Simulation summary

interstitial O in a stack of monoclinic HfO2(001) between TaN(001) electrodes, 3.4 Å inside the electrode from interface 1, 7.5×10¹³ per cm²
functional: LAK
remark: one site in one model; unstable Bader basins
Bader charge of the O atom: -1.32 e

uncovered (110) face of molybdenum, surface Mo atom (bonded to 10 Mo, and to N of the adsorbate; 0.1 Å above the adsorbate-free surface's top heavy atom; one of 2 alike) beside intact adsorbed 1,2,4-triazole, coverage 0.89 per nm²
functional: RPBE ΔSCF on r2SCAN+rVV10 geometries
remark: its lab check passed, but had no case like this
core-level Mo 3d5/2 binding energy (from the Fermi level, calibrated to one measured line): 227.80 eV
core-level Mo 3d5/2 binding-energy shift (relative to the substrate's own line): -0.09 eV

wet-etch step in which aqueous F⁻ breaks the Si-N bond of the SiCN cluster model Si(OH)3-NHSi(CH3)3, 3 further explicit waters, etchant at 1 mol/L, associative path
functional: ωB97M-V/SMD//B3LYP-D4
remark: this method missed its lab check
Gibbs energy of the reactant complex relative to the separated reactants (25 °C): 17.0 kJ/mol
Gibbs energy of the first intermediate relative to the separated reactants (adduct, 25 °C): 41.2 kJ/mol
Gibbs energy of the second transition state relative to the separated reactants (H transfer, 25 °C): 68.5 kJ/mol
Gibbs energy of the second intermediate relative to the separated reactants (adduct, 25 °C): 52.2 kJ/mol
Gibbs energy of the third transition state relative to the separated reactants (H transfer, 25 °C): 52.5 kJ/mol
Gibbs energy of the third intermediate relative to the separated reactants (adduct, 25 °C): 39.8 kJ/mol

aqueous cleavage of the Si-As bond of SiH2(OH)-AsH2 (a cluster model of arsenic-doped silicon) by water, 3 further explicit waters, in pure water, direct path with no adduct
functional: DLPNO-CCSD(T)/CBS//B3LYP-D4 plus ωB97M-V/SMD solvation
remark: this method missed its lab check
Gibbs energy of the reactant complex relative to the separated reactants (25 °C): 17.2 kJ/mol
Gibbs energy of the first transition state relative to the separated reactants (Si-O forms, Si-As breaks and H transfer, 25 °C): 84.5 kJ/mol
Gibbs energy of the intermediate relative to the separated reactants (with the bond broken and a new group on the center, 25 °C): 59.1 kJ/mol
Gibbs energy of the product complex relative to the separated reactants (25 °C): -55.0 kJ/mol

amorphous phase of In-Ga-Zn-O with 1:3:2 cation stoichiometry, In atom (neighbours O at 2.04, 2.09, 2.10, 2.19 and 2.28 Å; nearest metal Ga at 3.10 Å; 5.02 Å from the defect) at an O vacancy holding one H (charge 0; as H on metal; the missing O was bonded to 3 Ga; nearest metals Ga at 1.8 Å, Ga at 1.8 Å, Ga at 2.0 Å, Ga at 3.5 Å and Zn at 3.5 Å)
functional: LAK on r2SCAN geometries
remark: a learned potential made the glass; it may ionize in a larger cell; this form is never the stable one in HSE06
net s spin on the atom (in its PAW sphere): 0.006 electrons
net p spin on the atom (in its PAW sphere): 0.003 electrons
net d spin on the atom (in its PAW sphere): 0.001 electrons

TiN(111) with NH adsorbed at full coverage in the would-be N positions of the next layer, reaction N-H* + MoO2Cl2 → N-MoOCl2(OH)*, 0.93 nm² cell, gas at 10 Pa
functional: transition-state theory on rev-vdW-DF2//r2SCAN+rVV10
remark: this method missed its lab check on sticking probabilities
log10 of the reverse rate constant in s⁻¹ (250 °C): 4.4

F occupying the oxygen site in amorphous 4:2:3 In-Ga-Zn oxide, at an O site originally bonded to In at 2.07 Å, In at 2.10 Å, In at 2.17 Å
functional: HISS
remark: a learned potential made the glass; not checked against measurements; one site in one model; the ion has left its site, so it's more like an interstitial near a neutral vacancy
transition level below conduction band (+1/-1): -0.63 eV

amorphous InGaZnO4 of low density (4.75 g/cm³), O atom (bonded to 2 In and 1 Ga; 3.03 Å from the defect) at an O vacancy (charge +2; the missing O was bonded to 2 In and 1 Ga; nearest metals In at 1.9 Å, In at 2.5 Å, Ga at 2.7 Å, Ga at 3.4 Å and In at 3.8 Å)
functional: HSE06 on r2SCAN geometries
remark: such values missed their lab check; a learned potential made the glass
quadrupole coupling C_Q of ¹⁷O: 5.26 MHz

the aqueous equilibrium [MoO2(C6H5O2)(OH)(H2O)] ⇌ [MoO2(C6H4O2)(OH)(H2O)]⁻ + H⁺, ligand, in any protonation state: catecholate
functional: LC-ωPBE-D3(BJ)/SMD//B3LYP-D4 with no outer waters and a literature proton hydration energy
remark: the same calculation in ωB97M-V/SMD missed its lab check; the method's mean absolute error on like measurements is 4.1 log units
pKa at 25 °C: 1.2

a regular O atom (as a self-trapping site) near the interface of amorphous HfO2 on amorphous In3GaZn2O8, 6.2 Å into the amorphous HfO2 from interface 2, at a site bonded to 2 Hf
functional: HISS
remark: one site in one model; a metastable level in HSE06; the same calculation in HSE06 missed its lab check
transition level above valence band of amorphous In3GaZn2O8 (+2/+1): 1.79 eV
transition level above valence band of amorphous In3GaZn2O8 (+1/0): 1.19 eV

bare MgO(100) surface, reaction Mg(acac)2* + 2 H* (on O) → Mg vacancy holding 2 H + Mg(acac)2(g) at a top Mg atom (originally bonded to 5 O), 1.41 nm² cell
functional: rev-vdW-DF2//r2SCAN+rVV10
remark: not checked against measurements; a state may be metastable; crowded by its periodic images
desorption energy of the etch product: 2.17 eV

Hf [P63/mmc], interstitial O, under 1 bar each of H2O and H2, if no compound forms
functional: PBEsol on rescaled r2SCAN geometries
remark: the same calculation in r2SCAN missed its lab check on heats of solution; beyond the dilute limit, so only a formal value
log10 of the solubility in O atoms per host atom (100 °C): 41.7
log10 of the solubility in O atoms per host atom (400 °C): 22.2
log10 of the solubility in O atoms per host atom (800 °C): 13.3

hydroxylated monoclinic HfO2(-111), with 2.3 terminal OH and 2.3 bridging OH per nm², Hf atom (in HfI3; bonded to 3 I, and to 3 O of the surface) of reacted HfI4 (split into HfI3 (on Hf and O) and I (on Hf)), coverage 0.76 per nm²
functional: HSE06 ΔSCF on r2SCAN+rVV10 geometries
remark: not checked against measurements; other products may be lower; less sure for a transition metal in a compound
core-level Hf 4f7/2 binding-energy shift (relative to Hf bonded to 4 I in gaseous HfI4): -1.41 eV

hydroxylated wurtzite ZnO(0001), with 5.6 bridging OH per nm², after adsorbing 5.5 HCl per nm², removal of one surface atom as H2O(g), 1.08 nm² cell
functional: r2SCAN+rVV10
remark: not checked against measurements; a rebuilt layer, which a real surface needn't reach; an upper bound; the polar slab has an unscreened field
removal energy (at the easiest site found, with any ligands taken from the surface): 1.14 eV

amorphous SiO2 surface with a coverage of 4.1 OH/nm², etch step (*O)2Si(OH)2 + H2O(g) + NH3(g) → (*O)Si(OH)3 + *OH + NH3(g) (H2O breaking the Si-O back bond, with NH3 as the proton's relay; once the site has reacted with 1 H2O), at the Si that starts bonded to O at 1.61, O at 1.63, O at 1.63 and O at 1.63 Å, whose 1.63 Å bond breaks, 1.45 nm² cell
functional: HSE06-D3(BJ)//r2SCAN+rVV10 with a ωB97M-V cluster correction
remark: not checked against measurements; one patch of a glass that a learned potential made; one site of one small amorphous model; the surface is metastable, as it has a lower form
co-adsorption energy of both molecules before reaction (negative if bound): -1.53 eV
reaction energy (from the separated reactants to the separated products): -0.16 eV
reaction energy (from the separated reactants to the adsorbed products, before desorption): -0.66 eV
desorption energy of the gaseous product: 0.50 eV

gas-phase dissociative electron attachment e⁻ + tBu-amd → (CH3)3CNCNC(CH3)3⁻ (as loosely held pieces) + CH3, parent molecule: the neutral radical of the N,N'-di-tert-butylacetamidinato ligand
functional: B2GP-PLYP-D3(BJ)//ωB97X-D3(BJ)
remark: not checked against measurements
thermochemical threshold energy at 0 K: 0.64 eV